## Tl4VCl7 (space group C2/m, monoclinic)
r²SCAN+U+rVV10 results
mean V spin moment together with the spin it induces in its surroundings: 2 Bohr magnetons

## K2CeMnO4 (space group P2/m)
r²SCAN+U results
mean Mn spin moment together with the spin it induces in its surroundings: 5 Bohr magnetons

## ScTi5Ga6 (space group C2/m, monoclinic)
DFT-r2SCAN results
mean Sc spin moment together with the spin it induces in its surroundings: 0.43 Bohr magnetons

## Li2EuSiS4 (space group I-42m, tetragonal)
r²SCAN+U results
mean Eu spin moment together with the spin it induces in its surroundings: 6.99 Bohr magnetons

## LaMnO4 (space group P21/c, monoclinic)
r²SCAN+U results
mean Mn spin moment together with the spin it induces in its surroundings: 2 Bohr magnetons

## Na2FeH2F8 (space group C2/m, monoclinic)
r²SCAN+U results
mean Fe spin moment together with the spin it induces in its surroundings: 4 Bohr magnetons

## CoSb2O3Cl2 (space group P-1, triclinic)
r²SCAN+U+rVV10 results
mean Co spin moment together with the spin it induces in its surroundings: 3 Bohr magnetons

## double perovskite BaLaMn2O6
DFT-r2SCAN results
mean Mn spin moment together with the spin it induces in its surroundings: 3.49 Bohr magnetons

## Ruddlesden–Popper K2NiF4
r²SCAN+U results
mean Ni spin moment together with the spin it induces in its surroundings: 2 Bohr magnetons

## Sr3Ag2Fe2O5S2 (space group I4/mmm, tetragonal)
DFT-r2SCAN results
mean Fe spin moment together with the spin it induces in its surroundings: 4.8 Bohr magnetons

## BaRh2F12 (space group P-1, triclinic)
r²SCAN+rVV10 results
mean Rh spin moment together with the spin it induces in its surroundings: 2 Bohr magnetons

## Ta3V3Pt2 (space group R32, rhombohedral)
DFT-r2SCAN results
mean V spin moment together with the spin it induces in its surroundings: 0.78 Bohr magnetons

## CuMnIrO6 (space group P-1, triclinic)
DFT-r2SCAN results
mean Mn spin moment together with the spin it induces in its surroundings: 2.82 Bohr magnetons
mean Ir spin moment together with the spin it induces in its surroundings: 2.37 Bohr magnetons

## CsMnCr2O8 (space group P-1, triclinic)
r²SCAN+U results
mean Mn spin moment together with the spin it induces in its surroundings: 4 Bohr magnetons

## MnSiF6 (space group P21/c, monoclinic)
r²SCAN+U results
mean Mn spin moment together with the spin it induces in its surroundings: 5 Bohr magnetons

## Mn2PdO6 (space group P-31m)
r²SCAN+U+rVV10 results
mean Mn spin moment together with the spin it induces in its surroundings: 3 Bohr magnetons